Simulation summary

HfAl₂F₈ (hafnium aluminum fluoride) in C2/m, no. 12; HSE (remark: doubtful); average electron effective mass 4.68 m_0
Mg₂Zn₃Se₅ (magnesium zinc selenide) in Imm2, no. 44; GGA-PBEsol; average electron effective mass 0.13 m_0
MgSnH6 in P312; MGGAC; average electron effective mass 0.30 m_0
alpha-SnS, (001)-plane biaxial strain: -1.6%; GGA-PBEsol (remark: doubtful: it relaxed to a cell whose proportions differ from the given one's by over 8%); average electron effective mass 0.17 m_0; vs experiment: unstrained SnS (Pnma): electron mass = 0.45 m_e (density-of-states, approximate)
Ag₂ZnSiSSe₃ in Cm, no. 8, in the Ag₂CdSiSSe₃ lattice; HSE; average electron effective mass 0.16 m_0
Ca₂ZrSnS₆ (calcium zirconium tin sulfide) in P2₁/c, no. 14, ε_biax = +1.6% in the (001) plane, all other strains zero; GGA-PBEsol; average electron effective mass 0.46 m_0
Si4H11NO2Te in Pmn21; r²SCAN+D3(BJ); average electron effective mass 1.16 m_0
TeSe₃O in P1, no. 1; WC; average electron effective mass 0.50 m_0
Hg₃Zn₂S₅ (mercury zinc sulfide) in I4̄m2, no. 119, uniaxial strain ∥ [001]: -0.5%; GGA-PBEsol (remark: doubtful: the gap is so narrow that the bands may be inverted); average electron effective mass 0.04 m_0
LN-type ZnSnO₃, +3.6% [11̄00] uniaxial strain, lateral dimensions fixed; WC; average electron effective mass 0.17 m_0
ZnS (zinc sulfide) in P3m1, no. 156, (112̄0)-plane biaxial strain: -0.8%; HSE; average electron effective mass 0.20 m_0; vs experiment: unstrained ZnS (phase not stated): electron mass = 0.28 m_e (300 K)
C14H14N4O4 in P-1, at 2 GPa; DFT-LDA (remark: doubtful); average electron effective mass 2.75 m_0
MgBeSi₂As₄ in I4̄, no. 82, (001)-plane biaxial strain: -2%; GGA-PBEsol (remark: doubtful); average electron effective mass 0.32 m_0
CSe₂ in P4₂/mnm, no. 136; rVV10 (remark: doubtful); average electron effective mass 0.82 m_0
In3GaSe3S in R3m, +2.4% shear strain between [11-20] and [0001]; vdW-DF2; average electron effective mass 0.08 m_0
Al₅B₂P₂As₅ in R3m, no. 160, (0001)-plane biaxial strain: +1%; GGA-PBEsol (remark: doubtful: the gap is so narrow that the bands may be inverted); average electron effective mass 0.26 m_0
Cs₂ScI₅ (cesium scandium iodide) in P4/mmm, no. 123; HSE12s (remark: doubtful); average electron effective mass 2.21 m_0
NaAs₃O₄I₂ in Amm2, no. 38; r²SCAN+D3(BJ); average electron effective mass 0.31 m_0
GeSiO₄ in P4̄2₁m, no. 113; GGA-PBEsol; average electron effective mass 0.34 m_0
orthoenstatite-type MgGeO₃, (001)-plane biaxial strain: -1.5%; r²SCAN+D3(BJ)-ATM; average electron effective mass 0.40 m_0
Cu₃AgNb₄O₁₂ (copper silver niobium oxide) in P1, no. 1; rMS-RPBEl; average electron effective mass 0.95 m_0
HfSnPt₂S₈ (hafnium tin platinum sulfide) in P2/m, no. 10; rev-vdW-DF2; average electron effective mass 0.50 m_0
double perovskite Ba₂GdSbO₆; GGA-PBEsol; average electron effective mass 0.36 m_0
Cs₃NaSe₄ (cesium sodium selenide) in Immm, no. 71; rMGGAC; average electron effective mass 0.43 m_0
Cs₂RbKCd₄P₄ in C2/m, no. 12, ε_biax = +2% in the (010) plane, all other strains zero; r²SCAN; average electron effective mass 0.07 m_0
Mg₂CdZnO₄ (magnesium cadmium zinc oxide) in Pm, no. 6; r²SCAN; average electron effective mass 0.28 m_0
CdSnCl₆ (cadmium tin chloride) in R3̄, no. 148; optB88-vdW; average electron effective mass 0.41 m_0
C₉H₁₀N₂ in P2₁, no. 4; HSE06+D3; average electron effective mass 1.27 m_0
LiAl₂TaO₆ (lithium aluminum tantalum oxide) in R3̄, no. 148; SCAN; average electron effective mass 1.67 m_0
SrAg2Se2 in C2/c; DFT-LDA; average electron effective mass 0.15 m_0
AgYPo₂ in Fd3̄m, no. 227; GGA-PBEsol; average electron effective mass 0.11 m_0
KLaS2 in R-3m; TASK; average electron effective mass 0.78 m_0